[r2SCAN] Li6O6RbTa in R-3m: pressure coefficient of the band gap dE_g/dP = 20.3 meV/GPa, calculated bandgap volume deformation potential αV = -2.08 eV, calculated volume deformation potential of the minimum direct band gap = -2.19 eV, bulk modulus under hydrostatic loading = 102 GPa
[r2SCAN] FeNbTi3 in C2/m: shear elastic modulus = 44.6 GPa, elastic modulus (E) = 120 GPa, Poisson's ratio σ = 0.34, density = 6.18 g/cm3, bulk modulus under hydrostatic loading = 126 GPa, universal anisotropy factor AU = 0.60
[r2SCAN+U] Ca7Mn8O21Sr in P1: net spin moment = 0.81 Bohr magnetons per atom
[r2SCAN+rVV10] Cl6Cs2LiSc in R-3m: electric field gradient Vzz at Li = 0.019 ×10²¹ V/m², Li quadrupolar asymmetry parameter ηQ = 0.00, abs(CQ) for Li = 0.019 MHz, highest zero-field quadrupole resonance frequency of the Li nuclei = 0.009 MHz
[r2SCAN+rVV10] Br4Cl2Rb2Se in I4/mmm: average volume of rubidium atoms by Bader partitioning = 27.9 Å^3, average volume of selenium atoms by Bader partitioning = 14.8 Å^3, average volume of bromine atoms by Bader partitioning = 35.2 Å^3, average volume of chlorine atoms by Bader partitioning = 30.8 Å^3
[r2SCAN+rVV10] Na2PaRb2Se4 in C2/m: electron density-of-states effective mass = 9.9 m_e, electron effective density of states (Nc) at 300 K = 7.8e+20 cm⁻³, ΔE to next CB (same spin) = 0.08 eV, m*_DOS,h = 25 m_e, Nv at 300 K = 3.1e+21 cm⁻³, energy offset ΔE to the next same-spin valence band = 1.52 eV
[r2SCAN] PdSe8V4 in F-43m: Pd 4d partial density of states at the Fermi level per eV per Pd atom = 1.57, V 3d partial density of states at the Fermi level per eV per V atom = 0.72, Se 4p partial density of states at the Fermi level per eV per Se atom = 0.38
[r2SCAN+rVV10] SnBSe3 in P1: average volume of tin atoms by Bader partitioning = 28.4 Å^3, average volume of boron atoms by Bader partitioning = 6.8 Å^3, average volume of selenium atoms by Bader partitioning = 29.4 Å^3
[r2SCAN] Cu2GaSc4Zn in R-3m: 400–700 nm absorption cross section per volume of a sphere in water in the small-particle limit = 18 μm²/μm³, 700–1350 nm absorption cross section per volume of a sphere in water in the small-particle limit = 10 μm²/μm³
[r2SCAN] Br2CaEuH2O2 in P3m1: E_f = -2.16 eV atom⁻¹
[r2SCAN] CeCr2Na3Se6 in C2/m: E_f = -1.34 eV atom⁻¹
[r2SCAN] AuNiPd14 in Amm2: minimum Ni–Pd interatomic distance = 2.71 angstrom, smallest palladium–palladium separation d_min = 2.72 angstrom, minimum Pd–Au interatomic distance = 2.75 angstrom
[r2SCAN] CaLa4Al2 in R-3m: interband ε2 at 3 eV = 9.6, interband ε2 at 5 eV = 5.2
[r2SCAN] Al12Rh4Sr3 in P63/mmc: 400–700 nm absorption cross section per volume of a sphere in water in the small-particle limit = 11 μm²/μm³, 700–1350 nm absorption cross section per volume of a sphere in water in the small-particle limit = 6.5 μm²/μm³
[r2SCAN] FePt2V2 in C2/m: interband ε2 at 0.5 eV = 78, interband ε2 at 0.75 eV = 56, interband ε2 at 1 eV = 50, interband ε2 at 1.25 eV = 37, interband ε2 at 1.5 eV = 34, interband ε2 at 2 eV = 27
[r2SCAN+rVV10] Ag2AuCl6Pb in P-1: hole mass along an axis tilted 15° from [10−1] = 3.3 m_e, effective mass of holes at 11° to the ac-plane normal = 7.8 m_e, hole mass along an axis tilted 9° from [101] = 17 m_e